First-principles data

GGA-PBEsol run on Cs2AgInBr5Cl [I4mm] (remark: doubtful: the cell and its end members may not have kept one structure) finished: mixing energy relative to Cs₂AgInCl₆ and Cs₂AgInBr₆ in the Fm-3m structure = 2.674 meV/atom